| formula | space group | case | method | remark | result | experiment |
|---|---|---|---|---|---|---|
| cubic Au1 Pd7 | Fm-3m | substitutional copper impurity at the palladium site (next to 2 Au and 10 Pd), 1 in 28 | DFT (PBEsol) | - | a 7.791 angstrom; doped-site bond distance d_avg, averaged over the 12 nearest neighbours 2.725 angstrom; relative variation of the volume per atom -0.581 % | - |
| Cl1 Ni1 O3 Sr2 | - | (100) slab, about 8 Å thick, with Mn for the outermost Ni | r2SCAN meta-GGA | - | maximum local spin moment 3.171 Bohr magnetons | - |
| Cd3InAlO6 | R3m | neutral Cd vacancy (site 1 of 3), 33-atom cell | PBE0-1/3 | - | calculated largest gap near EF 0.581 eV; calculated energy of the lowest unoccupied state relative to the highest occupied state 0.243 eV; total spin moment per cell 2 Bohr magnetons; maximum local spin moment 0.724 Bohr magnetons | - |
| 4H-metallic silver | - | (11-20) facet, 8.6 Å film | r2SCAN+D3(BJ) | - | work function φ 4.11 eV | Ag (Fm-3m): work function = 4.26 eV (pure bulk) |
| monoclinic Ge1 Sc3 Te2 | C2/c | (010) facet, 18.1 Å film | r2SCAN+SOC | doubtful: it includes the strain energy of another functional's geometry | specific surface energy 1.37 J/m^2 | - |
| orthorhombic Cu1 O3 Y1 | Pnma | substitutional hafnium impurity at the yttrium site, 1 in 8 | r2SCAN meta-GGA | - | a 6.167 angstrom; b 6.974 angstrom; c lattice constant 5.160 angstrom; doped-site bond distance d_avg, averaged over the 8 nearest neighbours 2.241 angstrom; relative variation of the volume per atom -1.393 % | - |
| tetragonal Ir1 Zn8 | I4/mmm | (100) facet, 16.3 Å film | HSE06 hybrid DFT | - | electronic density of states near the Fermi level (within about 0.2 eV) 0.272 states/eV per atom | - |
| tetragonal Cu5 Pd2 Rh1 | I4/mmm | (100) facet, 9.5 Å film | HSE06 hybrid DFT | doubtful: it includes the strain energy of another functional's geometry | specific surface energy 1.53 J/m^2 | - |
| tetragonal Al2 Ca1 Rh2 | P4/mbm | (100) facet, 7.4 Å film | r2SCAN meta-GGA | - | work function φ 4.40 eV | - |
| tetragonal Cu1 Ga2 La1 Mg1 | I-4m2 | (100) facet, 8.5 Å film | r2SCAN+SOC | doubtful: it includes the strain energy of another functional's geometry | specific surface energy 1.15 J/m^2 | - |
| Ba3Si2GeO9 | R-3m | - | r2SCAN meta-GGA | - | cell volume per atom 12.2 Å3/atom | - |
| tetragonal Ga2 Y1 Zn2 | P4/nmm | (100) facet, 4.1 Å film | HSE06 hybrid DFT | - | calculated band-gap energy 0.00 eV | - |